Q: What does r²SCAN give for monoclinic Mo3 Sc2 Si4 (space group No. 14)?
A: The electric field gradient Vzz at Sc is -0.95 ×10²¹ V/m², the ηQ(Sc) is 0.72, the magnitude of the Sc quadrupole coupling constant is 5.06 MHz and the position of the highest-frequency peak in the scandium NQR spectrum is 1.03 MHz.

Q: What does r2SCAN+rVV10 give for triclinic C7H5LaO7S (space group No. 2)?
A: The elastic constant C24 is 4.1 GPa, the elastic constant C25 is 3.7 GPa, the elastic constant C26 is -1.7 GPa, the elastic constant C34 is 8.5 GPa, the elastic constant C35 is 15.5 GPa and the elastic constant C36 is 7.5 GPa.

Q: What does r²SCAN give for orthorhombic Ba1 Ge2 In1 (space group No. 62)?
A: The shortest Ge–Ge distance is 2.53 Å, the dNN(In–Ge) is 2.76 Å and the dNN(Ba–Ge) is 3.41 Å.

Task: estimate the r²SCAN result for orthorhombic Na1 Pd1 Pu2 S4 (space group No. 63).
Answer: atomic volume 22.8 Å3/atom

Q: What does r2SCAN+rVV10 give for monoclinic O6 Pd2 Sn1 (space group No. 12)?
A: The 2p orbital population per O atom (occupied states) is 4.8 and the oxygen 2p band centre (filled states only, valence band top at zero) is -3.02 eV.

Q: What does r²SCAN give for hexagonal Sc2 Sn3 Y3 (space group No. 193)?
A: The average Bader charge of Sc is 1.39 e and the average Bader charge of Sn is -2.20 e.

Task: estimate the HSE result for orthorhombic Br1 Cl1 I2 Ti2 (space group No. 31).
Answer: largest sphere-integrated Ti moment magnitude 1.57 Bohr magnetons

Q: What does r2SCAN+U give for triclinic Am1 Np1 O6 Ra2 (space group No. 2)?
A: The maximum spin moment within an atomic sphere is 5.21 Bohr magnetons.

Q: What does r²SCAN give for tetragonal In1 La2 P3 Pd4 (space group No. 115)?
A: The orbital-resolved DOS at EF for La 5d (eV⁻¹ per La atom) is 0.27, the orbital-resolved DOS at EF for La 4f (eV⁻¹ per La atom) is 0.062, the orbital-resolved DOS at EF for Pd 4d (eV⁻¹ per Pd atom) is 0.23, the orbital-resolved DOS at EF for In 5s (eV⁻¹ per In atom) is 0.070, the orbital-resolved DOS at EF for In 5p (eV⁻¹ per In atom) is 0.26 and the orbital-resolved DOS at EF for P 3p (eV⁻¹ per P atom) is 0.28.

Q: What does r2SCAN+rVV10 shifted to the HSE06 gap give for triclinic C26H18N8O6 (space group No. 2)?
A: The n (λ = 589 nm, E at 39° to a) is 0.69, the refractive index at 589 nm at 48° to the c axis is 2.06 and the refractive index at 589 nm at 43° to the c axis is 2.09.

Task: estimate the r²SCAN result for rhombohedral Hg1 O6 Pt1 Sr3 (space group No. 167).
Answer: valence-band separation Ev1 − Ev2 0.16 eV

Task: estimate the r²SCAN result for Ca3Au7Si2 (space group P2/m).
Answer: unscreened Drude plasma frequency ħω_p 4.35 eV, minimum unscreened plasma energy over polarizations 3.51 eV, lowest volume plasmon energy Ep 10.68 eV, −ε′/ε″ (633 nm) 0.27, total solar absorptance of an opaque surface 41 % and visible transmittance T_vis at a film thickness of 10 nm 29 %